Calculated properties

| Formula | Space group | Functional | Result | expt. |
|---|---|---|---|---|
| Lu7Y2Pd6Cu | P4mm | DFT-r2SCAN | density ρ 10.12 g cm⁻³; energy relative to competing phases 30 meV/atom; energy of cohesion 4.90 eV/atom; Fermi-level density of states 0.62 per eV per atom | - |
| Ca2PtSiI | R3m | DFT-r2SCAN | density ρ 5.44 g cm⁻³; energy relative to competing phases -51 meV/atom; energy of cohesion 4.46 eV/atom; Fermi-level density of states 0.37 per eV per atom | - |
| LiBeP | F-43m | r2SCAN+rVV10 | density ρ 2.02 g cm⁻³; energy relative to competing phases 80 meV/atom; energy of cohesion 3.61 eV/atom | LiBeP (anti-PbFCl type, P4/nmm): density 1.98 g/cm³ |
| Bi2InAlSe6 | Cm, #8 | optB86b-vdW | density ρ 5.99 g cm⁻³; energy relative to competing phases 74 meV/atom | - |